DFT results

Q: What does DFT (r2SCAN) give for Mg<sub>2</sub>Sn(CN<sub>2</sub>)N<sub>2</sub> [P-3m1, trigonal]?
A: The conduction-band density of states effective mass is 0.46 m0, the smallest principal value of the conduction-band effective mass tensor is 0.30 m0, the effective electron mass m<sub>n</sub>* in the direction of largest mass is 1.03 m0, the energy of the next band above the CBM at the same k-point, relative to the CBM is 1.52 eV, the hole DOS mass is 5.50 m0 and the minimum eigenvalue of the hole effective-mass tensor is 0.95 m0.